| Compound | Symmetry | System | expt. | Theory | Remark | Result |
|---|---|---|---|---|---|---|
| hollandite-type MnO2 | - | absolute temperature 300 K | - | r²SCAN+U | - | lattice contribution to the thermal conductivity along a within one grain of size 100 nm 13 W/(m·K); intragrain lattice thermal conductivity along b for a grain size of 100 nm 13 W/(m·K); lattice thermal conductivity along the c axis within a single 100 nm grain 54 W/(m·K) |
| ZnGeN2 | I-42d | - | ZnGeN2 (orthorhombic, Pna21): band gap 3.3 eV | r²SCAN | - | calculated VBM–CBM gap 2.0 eV |
| SrCaAg2P2 | P-3m1 | - | - | r²SCAN | - | low-frequency dielectric constant 26 |
| alpha-Sm2S3 | Pnma | at 600 K | - | r²SCAN | - | median phonon MFP for thermal transport 11 nm; v_median of heat-carrying phonons 2.4 km s⁻¹; median phonon lifetime (heat-carrying modes) 4.0 ps |
| Bi2Te2S | R3m | - | - | r²SCAN+rVV10 | - | Bi RMS displacement per axis at 0 K 0.038 Å; Te RMS displacement per axis at 0 K 0.040 Å; S RMS displacement per axis at 0 K 0.058 Å |
| Tl3TiOF5 | P1 | - | - | r²SCAN | has imaginary modes | most negative phonon frequency -12 1/cm; upper limit of the phonon spectrum 836 1/cm; highest long-wavelength LO phonon frequency ωLO 836 1/cm |
| Cs2Zr(IO3)6 | R-3 | - | - | r²SCAN | - | rms vibrational amplitude of cesium in the c direction at 298 K 0.120 Å; rms displacement of Cs perpendicular to c at 298 K 0.137 Å; rms vibrational amplitude of zirconium in the c direction at 298 K 0.098 Å; rms displacement of Zr perpendicular to c at 298 K 0.097 Å; rms vibrational amplitude of iodine in the c direction at 298 K 0.108 Å; rms displacement of I perpendicular to c at 298 K 0.104 Å |
| La4Ga6O15 | Ima2 | absolute temperature 300 K | - | r²SCAN | - | a-axis lattice thermal conductivity 1.2 W/(m·K); κL along b 1.4 W/(m·K); κL along c 1.1 W/(m·K) |